Compound & Symmetry & Case & Method & Remark & Result \\
\hline
Bi2Sb2As3Br3 & Cm & -3.6% uniaxial strain along [010] & DFT (LDA) & - & density of states N(E) averaged over approximately EF ± 0.2 eV 0.263 states/eV per atom \\
post-perovskite CaIrO3 & - & at a pressure of 16 GPa & DFT-PBEsol & doubtful & density of states N(E) averaged over approximately EF ± 0.2 eV 0.607 states/eV per atom; maximum local spin moment 0.143 Bohr magnetons \\
cubic CuZnAs & F-43m & (001) plane strained biaxially by +2%, remaining dimensions unchanged & DFT-PBE & - & density of states N(E) averaged over approximately EF ± 0.2 eV 0.124 states/eV per atom; strain energy 7.902 meV/atom; mean in-plane stress σ∥ (positive = tensile) 3.248 GPa \\
orthorhombic ZrSi & Cmmm & at the lattice parameters of TiSi & DFT-PBEsol & - & density of states N(E) averaged over approximately EF ± 0.2 eV 0.325 states/eV per atom; polycrystalline shear modulus in the Voigt-Reuss-Hill approximation 107.7 GPa; aggregate Young's modulus Y (VRH) 285.6 GPa \\
orthorhombic Ti2W5 & Fmmm & -1% strain applied along the [100] axis & DFT-PBE & - & density of states N(E) averaged over approximately EF ± 0.2 eV 0.840 states/eV per atom \\
TaWS4 & P-6m2 & +0.5% biaxial strain in the (0001) plane & DFT-PBE & - & density of states N(E) averaged over approximately EF ± 0.2 eV 0.387 states/eV per atom \\
WNbS3Se & - & 2D slab & GFN1-xTB (tight binding) & - & density of states N(E) averaged over approximately EF ± 0.2 eV 0.758 states/eV per atom; mean in-plane stiffness (2D Young's modulus) 68.83 N/m \\
B2 LaHg & - & - & DFT-PBEsol & - & density of states N(E) averaged over approximately EF ± 0.2 eV 1.378 states/eV per atom; mean Fermi velocity ⟨vF⟩ 3.430 10⁵ m/s \\
cubic AuGa3 & Pm-3n & - & DFT-PBEsol & doubtful & density of states N(E) averaged over approximately EF ± 0.2 eV 0.414 states/eV per atom \\
tetragonal TiMoCu2 & P4mm & - & rSCAN & - & density of states N(E) averaged over approximately EF ± 0.2 eV 1.032 states/eV per atom; mean Fermi velocity ⟨vF⟩ 2.114 10⁵ m/s \\
Ti4CN & I-4m2 & -2% uniaxial strain along [100] & DFT-PBEsol & - & density of states N(E) averaged over approximately EF ± 0.2 eV 0.513 states/eV per atom; strain energy 6.851 meV/atom; σ (uniaxial, tension positive) -8.383 GPa \\
orthorhombic VMo4 & Fmmm & - & DFT (LDA) & - & density of states N(E) averaged over approximately EF ± 0.2 eV 0.559 states/eV per atom \\
hexagonal ZnSiN2 & P-6m2 & at the lattice parameters of ZnGeN2 & rev-vdW-DF2 & - & density of states N(E) averaged over approximately EF ± 0.2 eV 0.431 states/eV per atom \\
TiWGe & P-62m & +1% biaxial strain in the (11-20) plane & MS2 & - & density of states N(E) averaged over approximately EF ± 0.2 eV 0.829 states/eV per atom \\
orthorhombic PtIrGe2 & Pmc2_1 & under biaxial strain of +0.8% in the (001) plane & DFT-PBEsol & - & density of states N(E) averaged over approximately EF ± 0.2 eV 0.161 states/eV per atom; strain energy 1.670 meV/atom; mean in-plane stress σ∥ (positive = tensile) 2.235 GPa \\
hexagonal Ni6Ge2P & P-62m & at a pressure of 2 GPa & DFT-r2SCAN & - & density of states N(E) averaged over approximately EF ± 0.2 eV 0.215 states/eV per atom \\
TaSe2 & - & 2D slab, at the lattice parameters of MoSe2 & rev-vdW-DF2 & - & density of states N(E) averaged over approximately EF ± 0.2 eV 0.902 states/eV per atom \\
cubic MnNi2Si & Fm-3m & - & SCAN & - & density of states N(E) averaged over approximately EF ± 0.2 eV 0.512 states/eV per atom; mean Fermi velocity ⟨vF⟩ 5.163 10⁵ m/s; degree of spin polarisation around EF -23.93 %; maximum local spin moment 3.638 Bohr magnetons \\
cubic NiSe & F-43m & at the lattice parameters of CuSe & DFT (LDA) & - & density of states N(E) averaged over approximately EF ± 0.2 eV 1.093 states/eV per atom; mean Fermi velocity ⟨vF⟩ 4.893 10⁵ m/s; polycrystalline shear modulus in the Voigt-Reuss-Hill approximation 19.46 GPa; aggregate Young's modulus Y (VRH) 53.24 GPa; C11 85.59 GPa; C12 58.08 GPa \\
HfZrCN & R3m & -3% biaxial strain in the (0001) plane & DFT-PBEsol & - & density of states N(E) averaged over approximately EF ± 0.2 eV 0.242 states/eV per atom; mean Fermi velocity ⟨vF⟩ 8.420 10⁵ m/s; strain energy 39.07 meV/atom; mean in-plane stress σ∥ (positive = tensile) -17.80 GPa \\
Pt2Mo-type VNi2 & Immm & - & TPSS & - & density of states N(E) averaged over approximately EF ± 0.2 eV 0.892 states/eV per atom; mean Fermi velocity ⟨vF⟩ 3.367 10⁵ m/s \\
tetragonal Co2ZrSi2 & I4/mmm & - & DFT-PBE & - & density of states N(E) averaged over approximately EF ± 0.2 eV 0.532 states/eV per atom \\
InAsSTe2 & - & 2D slab & DFT-PBE & - & density of states N(E) averaged over approximately EF ± 0.2 eV 0.124 states/eV per atom \\
trigonal SnMoS2Se2 & P3m1 & - & r2SCAN+rVV10 & - & density of states N(E) averaged over approximately EF ± 0.2 eV 0.195 states/eV per atom \\
tetragonal MoAs & I4_1md & - & DFT-PBE & - & density of states N(E) averaged over approximately EF ± 0.2 eV 0.738 states/eV per atom; mean Fermi velocity ⟨vF⟩ 3.372 10⁵ m/s \\
monoclinic ZrNb5 & P2/m & +0.75% strain applied along the [010] axis & DFT-PBEsol & - & density of states N(E) averaged over approximately EF ± 0.2 eV 1.507 states/eV per atom \\
tetragonal LaIrGe & I4_1md & - & vdW-DF-cx & - & density of states N(E) averaged over approximately EF ± 0.2 eV 0.562 states/eV per atom \\
orthorhombic Ta2SiGe & Pmm2 & uniaxial ε_[010] = +1.5%, ε⊥ = 0 & DFT-r2SCAN & - & density of states N(E) averaged over approximately EF ± 0.2 eV 0.336 states/eV per atom; mean Fermi velocity ⟨vF⟩ 7.340 10⁵ m/s; strain energy 3.642 meV/atom; σ (uniaxial, tension positive) 4.670 GPa \\
tetragonal RuNiPtAl2 & I4mm & - & DFT-PBE & - & density of states N(E) averaged over approximately EF ± 0.2 eV 1.153 states/eV per atom \\
Sn3SiGe4 & P-43m & - & optB88-vdW & - & density of states N(E) averaged over approximately EF ± 0.2 eV 0.016 states/eV per atom \\
WS2 & - & 2D slab, uniaxial ε = +3% along the shortest lattice translation & DFT-PBEsol & - & density of states N(E) averaged over approximately EF ± 0.2 eV 0.275 states/eV per atom; strain energy 8.766 meV/atom; in-plane uniaxial stress (+ tensile, − compressive) 3.009 N/m \\
hcp La & P6_3/mmc & - & BLYP & - & density of states N(E) averaged over approximately EF ± 0.2 eV 2.145 states/eV per atom; mean Fermi velocity ⟨vF⟩ 3.168 10⁵ m/s \\